DD-PBE0 on HSE06 geometries gives a Cr-for-Ge substitution (Cr_{Ge}) in rutile germania (space group P4_2/mnm) (charge -1, spin 3/2, about D2h symmetry, nucleus: O with 2 Ge at 1.84 to 1.86 Å and 1 Cr at 1.94 Å, 1.94 Å from the atom with the most spin, mean of 4 alike) a ¹⁷O Fermi contact term of 3.26 MHz, an A_dip(¹⁷O) (A∥ = A_iso + 2A_dip) of -1.42 MHz, an e²qQ/h for ¹⁷O of 6.95 MHz and an integrated spin magnetization in the atom's Voronoi volume of 0.025 electrons.
RPBE//rev-vdW-DF2 predicts that the decomposition of surface-bound HCHO to surface-bound CH2 and O on Ru(0001) with 5.9 coadsorbed C2H5 per nm² (A = 1.02 nm²) has a ΔETS relative to the clean surface (gas-phase reference for both) of 0.84 eV.
PBEsol ΔSCF on HSE06 geometries predicts that an O atom (bonded to 1 Al at 1.94 Å, 1 Ga at 2.10 Å and 2 Hf at 2.27 to 2.28 Å; bonded to the added Al; 0.9 Å into the amorphous InGa3Zn2O8 from the interface) at Al on Ga's site with added H (charge +1; 1.4 Å into the amorphous InGa3Zn2O8 from the interface) in a stack of a-HfO2/a-InGa3Zn2O8 stack (remark: atoms' shifts narrowly missed their lab check; one small model of the interface) has an O 1s core-electron binding energy shift (ΔCEBE), zeroed at the interior average of the amorphous InGa3Zn2O8 film without the defect of -0.20 eV, an initial-state component of the O 1s binding-energy shift, referenced to the average peak position inside the pristine a-InGa3Zn2O8 of -0.23 eV and a screening contribution to the O 1s binding-energy shift with respect to the average inside the a-InGa3Zn2O8 without the defect of 0.03 eV.
r2SCAN ΔSCF gives the Zn-In pair (Zn_{Ga}–In_{Ga}) in β-gallium(III) oxide (space group C2/m) (charge -1, on the Ga site with 6 O at 1.94 to 2.07 Å, atom: O with 2 Ga at 1.84 to 2.01 Å, 1 In at 2.12 Å and 1 Zn at 2.21 Å, 2.1 Å from the defect) (remark: such values missed their lab check) an O 1s core-level shift relative to the same site in the perfect crystal of -0.78 eV, an O 1s binding energy minus its site-averaged value in the defect-free lattice of -0.68 eV, an initial-state contribution to the O 1s core-level shift relative to the same site in the perfect crystal of -0.79 eV and a final-state contribution to the O 1s core-level shift relative to the same site in the perfect crystal of 0.01 eV.